Computed values

La₅Ir₂Pt₂ in Cmce was studied in DFT (r2SCAN), where its V/N equals 26.0 Å^3/atom.

ZnMnCr₂F₈ in C2/m was studied in r2SCAN+U, where its magnetic moment equals 0.25 μ_B/atom.

Y₃Ir₂PdAl₃ in P6̄2m was studied in DFT (r2SCAN), where its orbital-resolved DOS at E_F for Y 4d (eV⁻¹ per Y atom) equals 0.61, its orbital-resolved DOS at E_F for Ir 5d (eV⁻¹ per Ir atom) equals 0.39, its orbital-resolved DOS at E_F for Pd 4d (eV⁻¹ per Pd atom) equals 0.16 and its orbital-resolved DOS at E_F for Al 3p (eV⁻¹ per Al atom) equals 0.47.

Mg₃AsP in P2₁/m was studied in r2SCAN+rVV10, where its As 4s orbital occupancy per atom equals 1.8, its barycentre of the filled part of the As 4s band referenced to the valence band edge E_v equals -10.43 eV, its As 4p orbital occupancy per atom equals 5.0, its barycentre of the filled part of the As 4p band referenced to the valence band edge E_v equals -2.29 eV, its P 3p orbital occupancy per atom equals 5.0 and its barycentre of the filled part of the P 3p band referenced to the valence band edge E_v equals -1.49 eV.

Ti₄Ni₂Ga₅ in P2/m was studied in DFT (r2SCAN), where its magnetic moment equals 0.00 μ_B/atom.

LiLuCl₄ in P2/c was studied in r2SCAN+rVV10 shifted to the HSE06 gap, where its RI (long-wavelength limit) equals 1.78, its ion-clamped dielectric constant equals 3.17, its index of refraction at 589 nm equals 1.81, its long-wavelength refractive-index anisotropy equals 0.024, its birefringence at 589 nm equals 0.026 and its constringence equals 43.

Li2CaGeO4 in I-42m was studied in hybrid DFT (HSE06), where its computed E_g (direct) equals 6.23 eV and its computed band gap with SOC equals 6.18 eV.

Within r2SCAN+rVV10, Tl₄Tb₃ErS₈ in R3̄m is found to have a heat of formation of -1.74 eV per atom.